Computed values

Compound & System & Method & Bader charge of the reacting S atom at the transition state [e] & Bader charge of the reacting H atom at the transition state [e] \\
\hline
bare Mo(110) surface & reaction BuSH → C4H9S* + H* (BuSH = butanethiol), in-plane cell area 1.12 nm² & r²SCAN+rVV10 & -0.35 & -0.05 \\